[PBEsol] ordered Sn0.2Si0.8C (Imm2): formation energy per atom = -0.02 eV atom⁻¹
[r2SCAN] molybdenum trichloride (MoCl3) (R-3c) (remark: not the ground state): formation energy per atom = -1.13 eV atom⁻¹; vs experiment: MoCl3 (phase not stated): formation enthalpy -387 kJ/mol (298 K)
[LDA] LiMgPtSb (F-43m): formation energy per atom = -0.65 eV atom⁻¹
[PBEsol] Nb1 O6 Sc1 Sr2 (Fm-3m): formation energy per atom = -3.20 eV atom⁻¹
[PBEsol] Al7 Sr2 Zn1 (P-4m2): formation energy per atom = -0.23 eV atom⁻¹
[r2SCAN] ordered HgSe0.25Te0.75 (R-3m): formation energy per atom = -0.06 eV atom⁻¹
[WC] As2 Bi1 Ga1 In3 Sb1 (Cm): formation energy per atom = -0.10 eV atom⁻¹
[PBEsol] Cu1 In1 Ni2 (P4/mmm): formation energy per atom = -0.08 eV atom⁻¹
[RPA@r2SCAN] silver(II) sulfate (AgSO4) (I-4): formation energy per atom = -0.90 eV atom⁻¹
[WC] B2 Co2 Hf1 (I4/mmm): formation energy per atom = -0.74 eV atom⁻¹
[r2SCAN] Be1 Mn3 O6 (R3): formation energy per atom = -2.20 eV atom⁻¹
[PBEsol] Pd2CuAgSn8 (I4/mmm): formation energy per atom = -0.21 eV atom⁻¹
[r2SCAN+rVV10] Hf2 Nb1 S3 Te3 (P3m1): formation energy per atom = -1.19 eV atom⁻¹
[r2SCAN] Au2 Cd1 Ge1 Se2 Te2 (Fmm2): formation energy per atom = -0.17 eV atom⁻¹
[r2SCAN] In1 Ir1 Ru1 Ti1 (F-43m): formation energy per atom = -0.64 eV atom⁻¹
[r2SCAN+SOC] Bi1 F4 In1 (C2/c): formation energy per atom = -2.18 eV atom⁻¹
[BLYP] ordered CsLaS0.5Se1.5 (P3m1) (remark: doubtful: it includes the strain energy of another functional's geometry): formation energy per atom = -1.93 eV atom⁻¹
[rMS-RPBEl] YScPdZn (Amm2) (remark: doubtful: it includes the strain energy of another functional's geometry): formation energy per atom = -0.60 eV atom⁻¹
[MACE-MPA-0 (machine-learned potential)] Al2 Lu1 Mg1 Pt2 (P-3m1): formation energy per atom = -0.98 eV atom⁻¹
[OFR2] Al2 La2 Ni1 Pd3 (P3m1) (remark: doubtful: it includes the strain energy of another functional's geometry): formation energy per atom = -0.77 eV atom⁻¹
[r2SCAN] Cu5 Sb1 Sn1 (P4/mmm): formation energy per atom = 0.12 eV atom⁻¹
[SCAN] Al2 Cu1 Rh1 (Fm-3m): formation energy per atom = -0.80 eV atom⁻¹
[r2SCAN] C5 Pb1 Si4 (I-4m2): formation energy per atom = 0.11 eV atom⁻¹
[BLYP] ordered Cd0.2Hg0.4Zn0.4S (R3m) (remark: doubtful: it includes the strain energy of another functional's geometry): formation energy per atom = -0.41 eV atom⁻¹
[rVV10] Hf1 Ir1 Mg1 Zn1 (F-43m): formation energy per atom = -0.48 eV atom⁻¹
[PET-MAD-S 1.6+D3(BJ) (machine-learned potential)] Rb2K2HgP2 (R-3m): formation energy per atom = -0.49 eV atom⁻¹
[MACE-MPA-0 (machine-learned potential)] Ag1 Pd1 Ti4 (Cmmm): formation energy per atom = -0.25 eV atom⁻¹
[PBEsol] Al4 Nb1 Ti3 (C2): formation energy per atom = -0.32 eV atom⁻¹
[PBEsol] O9 Sr3 Y4 (R3): formation energy per atom = -3.29 eV atom⁻¹
[N12] Au1 Cu1 S1 (Cmcm): formation energy per atom = -0.04 eV atom⁻¹
[PBEsol] Sn1 Ti1 W2 (Ama2): formation energy per atom = -0.02 eV atom⁻¹
[HSE06] yavapaiite-type SrGeP2O8 (C2/m): formation energy per atom = -2.51 eV atom⁻¹